Simulation summary

Compound	Symmetry	Case	Functional	Bulk elastic modulus [GPa]
Ag12NbZrSb2	No. 139	fixed ZrNbPd12Sb2 cell	PBEsol	231